DFT results

When an O atom (bonded to 2 In and 1 Ga; 3.15 Å from the defect) at an O vacancy holding one H (charge -1; as H on metal; the missing O was bonded to 3 In; nearest metals In at 2.0 Å, In at 2.2 Å, In at 2.3 Å, Ga at 3.2 Å and Zn at 3.6 Å) in amorphous InGaZnO4 of low density (4.75 g/cm³) is calculated with DFT-r2SCAN (remark: such values missed their lab check; a learned potential made the glass; it may ionize in a larger cell; metals trap two of the electrons, and in HSE06 such forms are almost never as stable as charge +1; the sign means little, as η is near 1), the ¹⁷O quadrupolar coupling constant C_Q is -3.90 MHz and the η (EFG) is 0.92.